Relaxed structures from a DFT study of interstitial O near the interface of orthorhombic HfO2(100) on amorphous SiO2

They can include metastable forms and reference structures, such as a clean host or a free molecule. Learned potentials proposed many of the starting structures, and made any amorphous part.

A periodic cell (Hf100O349Si74, charge -2), relaxed in HSE06:
523
Lattice="11.312 11.2991 0 -11.2096 11.2991 0 0 0 25.829" pbc="T T T"
O -1.607 7.978 0.013
O -0.088 10.218 0.033
O -1.584 19.262 0.027
O 2.886 6.011 0.104
O 6.73 12.421 0.108
O -0.079 21.492 0.072
O -6.329 7.627 0.22
O 4.942 7.627 0.195
O -4.489 12.335 0.151
O 2.921 17.308 0.165
O 0.36 6.779 0.315
O -4.027 8.839 0.251
O 7.222 8.851 0.305
O -1.936 13.195 0.273
O 9.305 13.198 0.317
O 0.383 18.076 0.335
O -8.85 10.9 0.385
O 2.452 10.926 0.385
O -6.38 15.417 0.423
O 4.923 15.466 0.402
Hf -2.142 15.405 0.938
Hf -2.164 4.129 0.954
Hf 1.122 4.984 0.995
Hf -8.854 13.109 0.957
Hf 2.448 13.135 0.957
Hf 1.139 16.27 0.974
Hf -7.742 9.291 1.098
Hf 3.557 9.303 1.083
Hf -0.012 8.578 1.201
Hf 6.778 10.738 1.23
Hf 4.597 5.864 1.274
Hf -4.462 10.656 1.288
Hf -5.367 14.05 1.335
Hf 5.921 14.112 1.342
Hf 4.662 17.173 1.31
Hf -0.015 19.866 1.262
Hf -3.067 7.39 1.402
Hf -0.79 11.91 1.432
Hf -3.043 18.644 1.403
Hf 10.418 11.859 1.485
O -2.503 10.713 1.748
O 8.683 10.689 1.769
O -7.013 12.841 1.752
O 4.272 12.909 1.787
O -0.349 14.981 1.843
O -4.649 17.383 1.789
O -0.376 3.75 1.853
O -4.713 6.223 1.885
O 1.856 8.449 1.877
O 1.878 19.727 1.898
O 2.006 3.346 2.443
O -5.988 10.03 2.394
O 5.332 10.044 2.387
O 1 12.379 2.441
O -3.557 14.579 2.404
O 2.053 14.678 2.439
O 7.7 14.673 2.394
O 0.908 1.062 2.454
O -2.352 16.84 2.536
O 3.125 5.528 2.581
O -2.409 5.613 2.576
O 4.135 7.843 2.583
O -7.13 7.857 2.649
O -1.389 7.922 2.558
O 3.221 16.848 2.64
O -1.396 19.183 2.57
O -0.27 10.203 2.663
O -4.77 12.277 2.73
O 6.505 12.357 2.701
O -0.294 21.471 2.738
O 0.687 6.134 2.925
O 0.762 17.42 2.918
O -3.799 8.687 2.965
O -8.281 10.663 3.023
O 3.042 10.664 3.014
O -5.946 15.167 3.015
O 5.331 15.346 3.007
O -1.498 1.709 3.074
O 7.412 8.446 3.092
O -1.446 12.907 3.113
Hf 0.256 2.835 3.606
Hf -4.227 5.124 3.639
Hf 2.394 7.29 3.6
Hf -6.659 11.792 3.586
Hf 4.68 11.787 3.613
Hf 0.301 14.117 3.61
Hf -4.209 16.327 3.589
Hf 2.449 18.585 3.618
Hf -2.014 9.67 3.713
Hf 9.078 9.553 3.911
Hf 3.429 4.05 4.002
Hf -0.999 6.295 4.024
Hf 5.551 8.431 3.97
Hf -5.641 8.559 3.962
Hf -10.052 10.803 3.986
Hf 1.279 10.813 3.965
Hf -3.308 13.09 4.024
Hf 7.984 13.19 3.995
Hf 3.469 15.348 4.005
Hf -0.951 17.525 3.993
O 5.522 6.245 4.23
O 1.158 8.735 4.447
O -7.751 13.243 4.444
O 3.557 13.256 4.445
O -0.955 4.246 4.516
O -5.456 6.512 4.482
O -3.194 11.053 4.537
O 8.159 11.264 4.481
O -0.933 15.489 4.528
O 1.319 20.04 4.518
O 0.493 1.266 5.009
O -6.222 10.317 5.011
O 5.181 10.265 5.005
O 0.584 12.558 5
O -1.501 19.213 5.025
O 2.74 5.778 5.08
O -1.743 8.089 5.051
O 3.696 8.086 5.115
O -3.946 14.835 5.053
O 7.321 14.905 5.057
O -2.865 17.109 5.132
O 2.81 17.088 5.101
O 1.659 3.525 5.207
O -2.82 5.829 5.203
O -7.332 8.047 5.248
O -0.588 10.347 5.248
O 1.726 14.814 5.209
O -5.049 12.593 5.325
O 6.2 12.636 5.29
O -0.564 21.599 5.317
O 7.869 9.25 5.623
O 0.185 6.518 5.722
O -4.349 8.793 5.676
O -8.816 11.039 5.718
O 2.528 11.026 5.677
O -6.613 15.47 5.734
O 4.707 15.554 5.709
O 0.281 17.74 5.705
O -2.084 13.32 5.754
O 9.209 13.385 5.755
O 5.995 7.9 5.929
Hf 4.618 6.338 6.185
Hf 0.083 8.6 6.249
Hf 6.922 10.925 6.248
Hf -8.909 13.083 6.247
Hf 2.365 13.061 6.245
Hf -2.168 4.097 6.287
Hf -4.447 10.854 6.275
Hf -2.176 15.391 6.276
Hf 4.603 17.618 6.266
Hf 0.108 19.844 6.266
Hf -3.301 18.706 6.521
Hf 1.399 5.118 6.635
Hf -3.177 7.413 6.585
Hf -7.641 9.636 6.601
Hf 3.719 9.6 6.57
Hf -0.893 11.929 6.593
Hf 10.373 11.949 6.606
Hf 1.412 16.38 6.648
Hf -5.381 14.178 6.665
Hf 5.894 14.192 6.651
O -4.861 6.216 7.107
O 1.907 8.559 7.127
O -4.832 17.14 7.091
O 1.97 19.803 7.134
O -0.343 3.997 7.173
O -2.625 10.785 7.164
O -7.099 12.995 7.17
O 4.165 13.064 7.179
O -0.33 15.234 7.158
O 8.645 11.019 7.333
O 0.832 1.15 7.579
O -1.395 7.941 7.629
O -5.88 10.193 7.636
O 5.456 10.237 7.615
O 0.889 12.418 7.553
O -1.364 19.255 7.645
O 3.173 5.662 7.669
O -3.565 14.679 7.734
O 7.668 14.753 7.7
O 3.192 16.932 7.677
O -2.51 5.686 7.824
O -6.999 7.935 7.847
O -0.264 10.177 7.798
O -2.468 16.976 7.787
O -0.209 21.48 7.812
O 2.008 3.388 7.907
O 4.233 7.981 7.87
O 2.032 14.661 7.921
O -4.71 12.425 7.959
O 6.535 12.518 7.962
O 0.777 6.249 8.329
O -3.759 8.54 8.331
O 7.48 8.515 8.311
O 3.096 10.784 8.329
O 0.81 17.535 8.333
O -1.491 1.821 8.442
O -8.196 10.768 8.371
O -1.457 12.997 8.434
O 5.292 15.269 8.412
O -5.965 15.12 8.485
Hf 2.499 7.398 8.842
Hf 9.206 9.693 8.831
Hf 2.538 18.692 8.849
Hf 0.206 2.896 8.924
Hf -4.33 5.203 8.885
Hf -2.055 9.705 8.852
Hf -6.496 11.94 8.929
Hf 4.781 11.939 8.911
Hf 0.226 14.162 8.914
Hf -4.293 16.453 8.903
Hf -10.047 10.788 9.13
Hf 1.246 10.77 9.101
Hf -1.063 17.712 9.131
Hf -1.076 6.405 9.162
Hf 3.422 4.026 9.331
Hf -5.584 8.672 9.269
Hf 5.677 8.683 9.263
Hf -3.308 13.2 9.328
Hf 7.972 13.212 9.319
Hf 3.467 15.316 9.32
O 1.219 8.732 9.649
O 1.266 20.031 9.649
O -5.575 6.582 9.681
O 5.676 6.572 9.657
O -0.959 4.354 9.831
O -0.937 15.624 9.801
O -3.008 11.204 9.966
O 8.272 11.229 10.005
O -7.694 13.245 9.983
O 3.591 13.255 9.972
O 0.644 1.227 10.083
O 0.726 12.509 10.056
O 2.728 5.823 10.241
O -1.694 8.145 10.217
O -6.117 10.431 10.228
O 5.158 10.446 10.219
O 2.78 17.107 10.233
O -1.657 19.441 10.225
O -0.578 10.347 10.328
O -0.541 21.638 10.331
O -2.873 5.958 10.376
O -3.929 14.978 10.416
O 7.339 15.002 10.378
O -2.824 17.245 10.367
O -7.391 8.164 10.52
O 3.882 8.178 10.536
O 1.611 3.538 10.609
O -5.044 12.74 10.607
O 6.228 12.756 10.608
O 1.652 14.827 10.599
O 6.973 8.923 10.947
O 0.016 6.558 11
O -4.296 8.916 10.956
O 4.694 15.589 11.033
O 0.052 17.842 10.983
O -9.002 10.813 11.107
O 2.277 10.807 11.086
O -2.082 13.497 11.13
O -6.57 15.597 11.053
O -2.151 2.212 11.153
Hf 4.453 6.387 11.413
Hf 0.133 8.646 11.41
Hf 4.504 17.675 11.41
Hf 0.171 19.93 11.405
Hf -2.243 4.264 11.466
Hf -9.048 12.847 11.487
Hf 2.227 12.844 11.466
Hf -2.188 15.557 11.457
Hf -4.557 10.921 11.644
Hf 6.721 10.932 11.639
Hf -1.278 11.7 11.643
Hf 9.967 11.702 11.647
Hf 1.236 5.261 11.828
Hf -3.054 7.536 11.813
Hf 1.282 16.557 11.809
Hf -3.005 18.832 11.808
O -4.891 6.33 12.141
Hf -5.316 14.335 12.081
Hf 5.952 14.335 12.066
O -4.839 17.64 12.135
O 1.812 8.227 12.298
Hf -7.925 9.46 12.266
Hf 3.344 9.472 12.281
O 1.858 19.509 12.284
O -0.442 3.988 12.502
O -0.386 15.28 12.479
O 0.275 1.48 12.584
O -2.83 11.047 12.576
O 8.431 11.052 12.605
O 0.338 12.774 12.564
O 3.008 5.802 12.807
O 3.059 17.087 12.796
O -1.39 8.162 12.86
O -0.304 10.295 12.907
O -7.755 12.311 12.946
O 3.511 12.292 12.933
O -1.341 19.452 12.864
O -0.253 21.586 12.9
O -2.494 5.789 12.96
O -6.108 10.356 13.047
O 5.168 10.354 13.048
O -2.444 17.078 12.954
O -6.651 7.706 13.142
O -5.137 12.557 13.108
O 6.129 12.562 13.103
O 1.892 3.274 13.246
O 4.612 7.709 13.154
O 1.953 14.562 13.225
O -3.754 15.08 13.206
O 7.51 15.088 13.195
Si 0.281 2.864 13.388
Si 0.343 14.16 13.364
Si -5.171 7.197 13.547
Si 6.095 7.201 13.548
O -3.983 8.236 13.53
O 7.284 8.237 13.529
O -6.672 14.71 13.571
O 4.591 14.7 13.555
Si -6.44 11.808 13.749
Si 4.831 11.808 13.742
O 0.855 17.126 13.741
O 0.805 5.842 13.754
Si -0.951 9.262 13.987
Si -0.894 20.556 13.984
Si -3.459 5.136 14.108
Si -3.405 16.431 14.109
O -8.533 9.837 14.152
O 2.728 9.848 14.17
Si 2.281 6.119 14.293
Si 3.215 14.791 14.342
Si 2.331 17.399 14.28
Si 3.161 3.506 14.357
O -4.792 5.981 14.596
O -4.737 17.28 14.591
O -0.263 2.669 14.849
O 0.313 8.723 14.821
O -0.205 13.98 14.824
O 0.372 20.008 14.811
O 2.892 4.883 15.15
O -2.085 9.595 15.095
O 9.195 9.595 15.105
O 2.941 16.165 15.138
Si 1.949 20.198 15.142
O 2.534 7.427 15.183
Si 1.889 8.918 15.162
O 2.595 18.709 15.162
O -2.574 4.976 15.45
O -6.466 11.969 15.381
O 4.804 11.968 15.374
O 2.893 13.635 15.438
O -8.365 13.653 15.458
O -2.524 16.273 15.455
O 0.42 11.601 15.945
O -10.82 11.593 15.972
Si -0.236 1.758 16.177
Si -0.177 13.077 16.155
Si -7.125 13.123 16.338
Si 4.133 13.117 16.327
O -1.779 7.349 16.422
O -1.724 18.644 16.429
O -6.171 14.441 16.514
O 5.07 14.449 16.496
Si -2.081 8.938 16.587
O -1.729 12.89 16.562
O 9.524 12.852 16.583
Si -2.002 20.236 16.595
Si -1.88 5.764 16.688
O 1.798 9.529 16.688
Si -1.828 17.06 16.694
O 1.881 20.802 16.668
O -0.486 5.014 17.038
O -0.429 16.319 17.037
Si 0.556 10.47 17.119
Si 0.653 21.743 17.126
O 0.537 2.625 17.299
O 0.61 13.942 17.27
O -3.743 14.366 17.309
O 7.508 14.378 17.256
O -3.508 9.141 17.387
O 7.786 9.155 17.398
O -0.852 9.671 17.367
O -0.758 20.949 17.372
Si -5.202 14.875 17.727
Si 6.051 14.884 17.697
O -7.552 12.696 17.85
O 3.714 12.689 17.842
Si -2.533 13.465 17.83
Si 8.695 13.468 17.816
Si -0.229 3.805 18.097
O -2.669 5.564 18.069
Si -0.153 15.109 18.089
O -5.149 16.451 18.123
O 6.108 16.457 18.102
O -2.613 16.85 18.076
O -10.311 11.256 18.488
O 0.841 11.333 18.466
O -1.587 3.097 18.664
O -3.131 12.228 18.659
O 8.04 12.268 18.661
O -1.498 14.388 18.674
Si -4.216 8.901 18.852
Si 7.072 8.908 18.858
Si -3.963 5.8 18.961
O -5.681 14.05 19.029
O 5.584 14.062 19.003
Si -3.903 17.099 18.973
O 5.46 9.055 19.147
O 7.299 7.372 19.25
O -5.826 9.053 19.153
O 0.646 4.304 19.33
O -3.991 7.368 19.251
Si -6.989 13.153 19.318
Si 4.286 13.156 19.304
O 0.724 15.613 19.319
O 1.276 6.869 19.65
O 1.312 18.183 19.67
O -3.487 9.916 19.875
O 7.787 9.934 19.883
Si 0.334 10.924 19.944
Si 8.471 11.39 19.94
Si 0.385 22.219 19.942
O 0.595 9.351 19.978
O 10.049 11.267 19.961
Si -2.787 11.36 19.968
O -1.218 11.198 20.124
O -6.542 11.842 20.12
O 4.756 11.854 20.11
O 0.567 20.64 20.082
O 3.329 13.965 20.35
O -3.825 5.059 20.38
Si 1.145 5.417 20.354
O -8.199 8.713 20.381
O 3.097 8.67 20.389
O -7.94 13.965 20.365
O -3.777 16.361 20.395
Si 1.209 16.72 20.356
Si 1.552 8.206 20.524
Si -6.594 8.78 20.579
Si 4.699 8.774 20.575
Si 1.582 19.512 20.558
O 2.609 5.086 20.91
O 2.682 16.394 20.894
O -10.253 11.744 21.135
O 1.071 11.731 21.112
O -3.283 12.178 21.24
O 5.121 15.638 21.196
O -6.155 15.652 21.21
O -6.087 7.434 21.323
O 5.244 7.442 21.316
O 8.061 12.187 21.255
Si 3.543 3.896 21.422
Si 3.606 15.196 21.406
O 0.162 5.526 21.637
O -6.219 9.915 21.674
O 5.056 9.918 21.667
Si -6.562 11.48 21.701
Si 4.741 11.488 21.69
Si -4.648 15.914 21.677
Si 6.623 15.917 21.667
O 0.237 16.801 21.651
O 1.021 7.952 22.034
O 1.122 19.213 22.081
O -4.002 14.555 22.233
O 7.284 14.565 22.225
O -7.989 11.716 22.354
O 3.325 11.756 22.351
Si -4.007 12.962 22.412
Si 7.306 12.973 22.408
Si 1.751 11.962 22.545
O -5.506 12.379 22.526
O 5.815 12.367 22.511
Si -9.558 11.954 22.565
O -4.768 5.776 22.797
Si 0.436 6.635 22.796
O -4.711 17.064 22.815
Si 0.504 17.9 22.823
Si -5.811 7.019 22.87
Si 5.486 7.032 22.868
O 3.335 3.654 23.012
O 3.4 14.961 22.997
O 1.356 2.134 23.145
O 1.433 13.434 23.134
O 4.088 6.721 23.589
O 1.249 10.881 23.649
O 4.129 17.967 23.624
O -0.91 6.77 23.664
O -5.115 8.22 23.724
O 6.203 8.217 23.73
O -10.074 10.877 23.667
O -0.853 18.054 23.67
O 1.624 6.252 23.795
O -3.152 12.69 23.758
O 8.153 12.723 23.763
O 1.668 17.498 23.845
Si 2.477 2.839 24.131
Si 2.549 14.147 24.121
Si 2.831 6.976 24.615
Si 2.876 18.244 24.651
O -7.94 13.013 24.943
O 3.357 13.037 24.942
O 2.668 8.494 25.127
O 2.719 19.77 25.135
Si -5.412 8.671 25.232
Si 5.876 8.672 25.232
Si 1.151 11.065 25.237
Si -1.1 6.435 25.259
Si -10.165 11.046 25.259
Si -3.315 13.196 25.259
Si 7.959 13.247 25.256
Si -1.063 17.731 25.265
O 1.854 3.564 25.494
O -0.611 4.8 25.506
O 1.922 14.872 25.482
O -0.566 16.086 25.517
O -6.079 10.089 25.627
O 5.192 10.096 25.585
O -3.815 14.69 25.607
O 7.486 14.748 25.597
O 0.637 12.528 25.749
O 0.537 1.208 25.777
O -2.65 5.896 25.809
O -2.611 17.171 25.776
